We ran r²SCAN on VNb2CN2 (Pm, #6) and found that its average DOS within approximately ±0.4 eV of the Fermi level is 0.486 states/eV per atom.